Calculated properties

| Formula | Space group | System | Method | Remark | Energy of the highest saddle above the substitutional guest [eV] |
|---|---|---|---|---|---|
| tantalum metal (Ta) | P4₂/mnm | lithium interstitial migration | PBEsol on r2SCAN geometries | the same calculation in r2SCAN missed its lab check | 2.29 |
| Nb | Im-3m | Li migration by the interstitial mechanism | optB86b-vdW on r2SCAN geometries | the same calculation in r2SCAN missed its lab check | 2.17 |